crystal  symmetry  system  functional  remark  result
hydroxylated monoclinic ZrO2(-111), with 4.5 bridging OH per nm²  -  Zr atom (bonded to 4 N, and to 2 O of the surface) of intact adsorbed Zr(NMe2)4, coverage 0.75 per nm²  HSE06 ΔSCF on r2SCAN+rVV10 geometries  its lab check passed, but had no case like this; a bond of the surface opens; less sure for a transition metal in a compound  Zr 3d5/2 BE shift from the substrate signal -0.55 eV
pristine GaAs(110)  -  etch step *AsH2 + *AsH → *As + AsH3(g) (AsH3 forming from AsH2 and a neighbouring AsH; once the site has reacted with 3 HF), cell area 1.35 nm²  rev-vdW-DF2//r2SCAN+rVV10  not checked against measurements; a higher saddle may lie on the way; the initial surface may have a lower form; the product's form varies between like surfaces; the reference surface relaxed to a lower form; the saddle covers only a later part of the step; the saddle covers only part of the step  reverse activation energy relative to the adsorbed products 1.13 eV
α-cristobalite SiO2(101) with 4.9 single silanols per nm²  -  band of the O-H stretch of hydrogen-bonded OH bonded to Si (one mode per cell) at the reacting site before the step B-O-H* + Hf(NMe2)4 → B-O-Hf(NMe2)3* + HNMe2 (earlier: BCl3 binds at O-H and loses Cl as HCl, then H2O replaces the grafted group's Cl with OH, releasing HCl (twice)), 1.6 nm² cell  rev-vdW-DF2  -  mean internuclear distance r of the bonds taking part in the stretch 0.981 Å
bare Ru(0001)  -  band of the C-H stretch of CH bonded to two C (one mode per cell) at the reacting site before the step C5H5* + H* → CpH (earlier: CpH dissociates at a bond to H), 1.0 nm² cell  PBEsol  not checked against measurements  per-cell infrared absorption intensity for light polarized normal to the surface 0.9 km/mol
the gas-phase protolysis IrCl3 + HCOOH → Ir(HCOO)Cl2 + HCl  -  -  ωB97X-D3(BJ)  -  entropy of activation at 298 K and 1 bar relative to the separated reactants on the triplet path -174.9 J/(mol K); ΔE_ZPE (triplet TS minus separated reactants) -6.2 kJ mol⁻¹
elementary step SiH3I* + * → SiH2I* + H* on Mo5Si3(110) with Si termination  -  -  harmonic transition-state theory on RPBE//rev-vdW-DF2  it probably has a faster way to split; no saddle, as the path falls straight to the products  log10 of the rate constant of the forward reaction in s⁻¹ at 200 °C 11.1; log10 of the rate constant of the forward reaction in s⁻¹ at 300 °C 11.4; log10 of the rate constant of the forward reaction in s⁻¹ at 400 °C 11.7; log10 of the reverse rate constant in s⁻¹ at 300 °C, per site at unit coverages 5.0; log10 of the fraction of gas-phase collisions with the surface that lead to reaction at 300 °C -0.8
Ge(111), with one H on each top Ge atom  -  ordered monolayer of the alkyne C20H38 (Ge-H* + R-C≡CH → Ge-CH=CHR*, R = octadecyl), 3.61 molecules per nm², 1 per cell  r2SCAN+rVV10 on rev-vdW-DF2 geometries  this kind of calculation missed its lab check; such changes were mostly too negative  work function change upon coating (vacuum level shift, no band bending) -0.87 eV
aqueous acid attack by H3O⁺ on cluster-modeled ZnTe (Zn(OH)(H2O)2-TeH) with hydrolytic Zn-Te bond rupture  -  1 M etchant, +3 explicit H2O, hydrolytic cleavage  ωB97M-V/C-PCM//B3LYP-D4  this method missed its lab check; includes the metal's uptake of water; the metal may hold too few waters  ΔG_RC relative to isolated reactants (T = 25 °C) -46.6 kJ mol⁻¹; transition-state Gibbs energy with respect to the separated reactants (Zn–Te scission, 25 °C) -2.3 kJ mol⁻¹; Gibbs free energy of the product complex relative to the separated reactants at 25 °C -27.6 kJ mol⁻¹
(V_O + 2F) defect near the interface of Al2O3 with the Ge(001) substrate  -  in amorphous Al2O3, 0.4 Å from interface 1, where the upper (001) face of Ge meets Al2O3  HSE06  one site in one model; not checked against measurements  total detachment energy of 2 F to free atoms at unchanged charge state 0 8.62 eV; energy released on binding 2 free F atoms, E_F = E_VBM of Ge 8.62 eV; binding energy w.r.t. 2 gas-phase F atoms (positive when bound), mid-gap Fermi level of Ge 8.62 eV; binding energy relative to 2 free F atoms (positive if bound), Fermi level at the CBM of Ge 8.62 eV
fluorinated monoclinic HfO2(-111), with 18.3 F per nm², after 4.6 exchanges per nm² of O for 2 F  -  one impact of a neutral 25 eV Ar atom, incident along the normal, aimed at a point 0.1 Å from the highest Hf atom, on a line that passes 1.35 Å from F 1.2 Å above the top and 1.67 Å from F 1.0 Å above the top, slab at 0 K, depths below the host's highest atom, negative above it  r2SCAN molecular dynamics  the total energy wasn't well conserved; one trajectory, not a mean  projectile KE after 1.2 fs 25.03 eV; projectile KE after 7.1 fs 24.96 eV; projectile KE after 13 fs 24.27 eV; projectile KE after 19 fs 20.67 eV; projectile KE after 26.8 fs 9.38 eV; projectile KE after 31.4 fs 1.28 eV
entrance-channel complex of the gas-phase WF6 + Si(NH2)(OSiH3)3 → W(NH2)F5 + SiF(OSiH3)3 reaction  -  singlet; second reactant: a molecular model of an amino group on oxide; surface modeled: silicon oxynitride  ωB97X-D3(BJ)  -  tungsten–fluorine distance for the bond that the reaction cleaves 1.89 Å; Mayer bond order (MBO) of the W–F bond cleaved during the reaction 0.90; silicon–nitrogen distance for the bond that the reaction cleaves 1.79 Å; Mayer bond order (MBO) of the Si–N bond cleaved during the reaction 0.96; r_W–N (bond formed during the reaction) 2.26 Å; W–N Mayer BO (bond made in the reaction) 0.56
bare, unpassivated (001) surface of the C54 polymorph of TiSi2  -  N atom (bonded to 2 C and Ta) of intact adsorbed Ta(NtBu)(NEt2)3, surface coverage 0.64 nm⁻²  PBEsol ΔSCF on r2SCAN+rVV10 geometries  its lab check passed, but had no case like this; the thin slab distorts; the surface is metastable, as it has a lower form; partly dissociated, with a bond stretched by over 18%; at best metastable, as a reacted form is lower; a bond of the surface opens; a charge-transfer final state, so the main line may lie higher  BE(N 1s) relative to the Fermi edge with single-line experimental calibration 398.16 eV
reaction Rh(EtCp)(chd)* → Rh(EtCp)* + chd* on Rh(211)  -  chd: 1,3-cyclohexadiene  harmonic transition-state theory on RPBE//rev-vdW-DF2  an adsorbate's ring lies on the surface, and has nearly left its metal; DFT didn't follow the whole path  log10 of the rate constant of the forward reaction in s⁻¹ at 200 °C 13.0; log10 of the rate constant of the forward reaction in s⁻¹ at 300 °C 13.1; log10 of the rate constant of the forward reaction in s⁻¹ at 400 °C 13.1; log10 of the reverse rate constant in s⁻¹ at 300 °C, per site at unit coverages -5.7
[Ce(C10H13N2O8)(H2O)2] = [Ce(C10H12N2O8)(H2O)2]⁻ + H⁺ in aqueous solution  -  ligand, in any protonation state: ethylenediaminetetraacetate  ωB97M-V/SMD//B3LYP-D4 with 12 explicit outer waters  this method missed its lab check; the method's mean absolute error on like measurements is 1.6 log units  pKa (25 °C) 2.6; standard free energy of reaction (ΔG°_r, 25 °C) 15.0 kJ mol⁻¹
originally adsorbate-free Si(111) in the (2×2) adatom/rest-atom reconstruction, with 15.6 F nm⁻² added by adsorption  -  reaction F(g) → F(surface), 1.53 nm² supercell  HSE06//r2SCAN+rVV10  r2SCAN+rVV10 missed its lab check on metals; a rebuilt layer, which a real surface needn't reach  average ΔE of reaction over the coverage range from zero to the present coverage -5.12 eV
adsorbed AlHI on θ-CuAl2(101) with mixed Al/Cu termination  -  -  r2SCAN+rVV10//rev-vdW-DF2  the same calculation in rev-vdW-DF2 missed its lab check  formation energy referenced to solid aluminum and HI gas -1.69 eV
individual Ta atom on a free-standing 1H-MoTe2 monolayer in which O occupies one Te site of the upper Te plane  -  -  rev-vdW-DF2 on r2SCAN+rVV10 geometries  not checked against measurements; the top is a crossing of two electronic states; the path crosses beside the opening; a trap on the path costs more to leave; from below, a trap on the path costs more to leave  activation energy for passing through the sheet from above, starting from the landing site 4.22 eV; permeation barrier through the sheet from the lower side, relative to the adsorption site where the atom lands 0.14 eV
fluorinated β-Ga2O3(010), with 11.6 F per nm²  -  ligand transfer F* + TiCl4 → Cl* + TiFCl3, which hands Cl to a top Ga atom (originally bonded to 3 F and 2 O; already with 2 Cl in place of as many F), 1.37 nm² cell  r2SCAN+rVV10  this method missed its lab check on barriers; no saddle was found; the ligand ends on another atom; the surface is metastable, as it has a lower form  barrier height measured from the adsorbed state 0.86 eV
bare 4H-SiC(11-20)  -  surface C atom (bonded to H and 3 Si; 0.1 Å below the adsorbate-free surface's top heavy atom) beside reacted acetic acid (split into C2H3O2 (on C and Si) and H (on C)), surface coverage 0.93 nm⁻²  HSE06 ΔSCF on r2SCAN+rVV10 geometries  other products may be lower  E_B(C 1s) (adsorbate-free surface E_vac = 0, calibrated to one experimental line) 288.24 eV; C 1s BE shift from the substrate signal 0.34 eV
O dangling bond (backed by one Si) with added H near the interface of SiO2 on Si0.5Ge0.5(001) strained to Si  -  d_int = 5.5 Å (in a-SiO2, from interface #1)  HISS  one site in one model; a lower structure may be missing; the same calculation in HSE06 missed its lab check  energy cost of removing the bound H as a free atom with the Fermi energy at the valence band edge E_v of Si0.5Ge0.5 5.04 eV; binding energy with respect to free atomic hydrogen for a mid-gap Fermi level in Si0.5Ge0.5 (positive means favourable) 4.55 eV; BE w.r.t. free H atom (positive = bound, E_F at Si0.5Ge0.5 CB edge) 4.06 eV
cubic lanthanum oxide  Ia-3  Mg incorporated on the La sublattice (MgLa), 8a site, CN = 6 (O), d_avg = 2.45 Å  r2SCAN with HSE06 band edges  r2SCAN misplaces the host's 4f levels; the host's gap may be too narrow; the carriers probably lie mostly on the host's atoms; this method missed its lab check  (2+/1+) charge transition level above the VBM 0.70 eV; (2+/1+) charge transition level below the CBM 4.22 eV; (1+/1−) charge transition level above the VBM 1.17 eV; (1+/1−) charge transition level below the CBM 3.76 eV
gaseous ZrCl3(hmds)  -  name: (bis(trimethylsilyl)amido)trichlorozirconium  binary-encounter-Bethe (BEB) theory on G0W0 levels//ωB97X-D3(BJ)  not checked against measurements  peak value of the total electron ionisation cross-section Q_ion 42.2 Å²; electron energy at the peak of the ionisation cross section 70 eV
polar o-phase of Hf0.5Zr0.5O2 (Pca2₁)  -  (011) film with ε_xx = ε_yy = +2% in the film plane, one Hf16Zr16O64 SQS supercell, homogeneous reversal via space group Pbcm, O atoms traversing the cation planes  PBEsol  not checked against measurements  polarisation switching barrier 149.1 meV per formula unit; P_s = ΔP/2 along the c axis 70.1 μC/cm²
amorphous ternary oxide containing indium and gallium in a mole ratio of 1 to 1  -  In atom (bonded to 6 O; 3.47 Å from the defect) at an O vacancy holding one H (charge -1; as H on metal; the missing O was bonded to 1 In and 2 Ga; nearest metals Ga at 2.0 Å, Ga at 2.2 Å, In at 2.3 Å, In at 2.8 Å and In at 3.5 Å)  r2SCAN  not checked against measurements; a learned potential made the glass; metals trap two of the electrons, and in HSE06 such forms are almost never as stable as charge +1; includes a lasting rearrangement of the glass; without the cell's charged background, about 0.2 eV higher per unit of positive charge; with the core hole its sign may differ  initial-state chemical shift of the In 1s binding energy from its mean in the defect-free film -0.79 eV; initial-state ΔBE(In 1s) vs. the same atom without the defect -0.18 eV
CH2 adsorbed on RuAl(110) exposing both Al and Ru atoms  -  -  RPBE//rev-vdW-DF2  the same calculation in rev-vdW-DF2 missed its lab check  E_f (vs. CH4(g), H2(g)) 1.08 eV
amorphous ternary oxide containing gallium and zinc in a mole ratio of 1 to 2  -  O atom (bonded to 1 Ga and 2 Zn; 1.67 Å from the defect) at interstitial H (charge +1; as a hydroxyl; nearest metals Zn at 2.4 Å, Ga at 2.4 Å, Zn at 2.5 Å, Zn at 2.7 Å and Ga at 2.9 Å)  r2SCAN  such values missed their lab check; a learned potential made the glass; the sign means little, as η is near 1  C_Q(¹⁷O) -2.59 MHz; electric field gradient asymmetry parameter 0.99
rutile tin dioxide  -  N-N pair (NO–NO), charge 0, S = 1, approximately C2h symmetry  HSE06  -  total spin population on the N atoms 1.88 electrons; total spin population on the O atoms 0.16 electrons; total spin population on the Sn atoms -0.03 electrons
NH2/H-terminated AlN(10-10) (one NH2 per surface Al, one H per surface N)  -  reaction N-H* + ZrCl4 → N-ZrCl3* + HCl (first ligand exchange), cell area 0.93 nm²  HSE06-D3(BJ)//r2SCAN+rVV10  -  calculated thin-slab E_g including surface states prior to reaction 4.92 eV; vacuum-aligned highest occupied eigenvalue of the initial slab -5.92 eV; vacuum-referenced LUMO level of the slab prior to the reaction -1.00 eV
Se-site-doped 2H-WSe2 (P63/mmc) with an atomic ratio Br/(Se + Br) of 2.08% (6.7×10²⁰ cm⁻³)  -  layered bulk, neutral dopants in a periodic supercell, undoped r2SCAN+rVV10 lattice parameters, without SOC  LAK on r2SCAN+rVV10 geometries  not checked against measurements; the sampled k-points may miss some valleys  E_F − E_C (undoped host with the same number of electrons in jellium) 0.161 eV
Pca2_1 Hf0.5Zr0.5O2 (001) slab in vacuum (6 cation layers)  -  polar axis c, Hf and Zr in alternate planes, 1×2 cell, with 2 × (OH⁻ added on the positive face and H⁺ added on the negative face), doped with 1 Y for Hf and 1 interstitial H per 53 Å² cell, dopants in the outermost cation layer at the polarization's negative face  LDA on r2SCAN+rVV10 geometries  not checked against measurements  E_sol (bixbyite Y2O3 and H2O consumed, monoclinic HfO2 released) -1.909 eV per Y
bare Mo(110)  -  band of the wag of H bonded to Mo and Si (the lower in wavenumber of 2 such; one mode per cell) at the reacting site before the step SiH2Cl* → SiH2* + Cl* (earlier: SiH2Cl2 dissociates at its bond to Cl), 1.1 nm² cell  r2SCAN+rVV10  such values missed their lab check in r2SCAN+rVV10  harmonic vibrational wavenumber ν̃ 412 cm^-1; harmonic band position after H → D exchange 305 cm^-1
amorphous InGaZnO_x (In/Ga/Zn molar ratio 3/2/1)  -  In atom (bonded to 5 O and 1 H; to 5 O without the defect; 2.17 Å from the defect) at interstitial H (charge -1; as H on metal; nearest metals In at 1.9 Å, In at 2.2 Å, In at 2.7 Å, In at 2.8 Å and Ga at 2.9 Å)  r2SCAN  such values missed their lab check, which had only other elements; a learned potential made the glass; usually not the lowest form at this charge  quadrupole coupling constant C_Q of ¹¹⁵In -188 MHz; electric field gradient asymmetry parameter 0.81